Within hybrid DFT (HSE06), Zn on Ga's site next to a vacancy of N in wurtzite GaN (P63mc) is found to have a metastable transition level above valence band (+2/+1) of 0.97 eV, a metastable transition level below conduction band (+2/+1) of 2.23 eV, a metastable transition level above valence band (+1/0) of 0.83 eV and a metastable transition level below conduction band (+1/0) of 2.37 eV.
Within PBE0, Si on Al's site next to Zn on Al's site in alpha-Al2O3 (R-3c) (remark: some electrons of Si_Al–Zn_Al(-4) may be the host's own; Si_Al–Zn_Al(-4) may not be converged) is found to have a metastable transition level above valence band (-3/-4) of 8.42 eV.